NaFeMnO4 in Imma, #74; PBE; longest distance from Na to its first shell of neighbours 2.175 Å